Computed values

Compound  Space group  System  Method  Remark  Result
half-Heusler ErAuSn  F-43m  (110) facet, top layer ErAuSn, then ErAuSn, from the bulk band edges  DFT-r2SCAN  4f levels left out  electron affinity 3.94 eV
TiGe2O6  C2/c  Al-on-Ge substitution  r2SCAN with HSE06 band edges  -  transition level above valence band (0/-1) 1.62 eV; transition level below conduction band (0/-1) 3.50 eV
LiTlHPO3  C2  P-site vacancy, Δμ from equilibrium with the host's decomposition products  r2SCAN+rVV10 with HSE06 band edges  -  formation energy with Fermi level in mid gap 7.20 eV
Ba2InTaO6 (barium indium tantalate)  Fm-3m  K-on-Ba substitution  r2SCAN with HSE06 band edges  -  unpaired electrons (charge +1) 0.00; unpaired electrons (charge 0) 1; unpaired electrons (charge -1) 0.00